First-principles data

According to r²SCAN, an O atom (neighbours Ga at 1.82 Å (which has 4 O), Zn at 1.99 Å (5 O), In at 2.09 Å (5 O); 2.48 Å from the defect) at an O vacancy holding one H (charge +1; as H on metal; the missing O was bonded to 1 In and 2 Ga; nearest metals Ga at 1.7 Å, In at 2.2 Å, Ga at 2.5 Å, Zn at 3.0 Å and Ga at 3.5 Å) in amorphous InGaZnO4 with a low mass density of 5.53 g cm⁻³ (remark: not checked against measurements; a learned potential made the glass; without the cell's charged background, about 0.2 eV higher per unit of positive charge; with the core hole its sign may differ) has an initial-state O 1s core-level shift (CLS) from the mean O binding energy in the defect-free film of 0.11 eV and an O 1s binding energy shift in the initial-state approximation, relative to the same atom without the defect of 0.60 eV.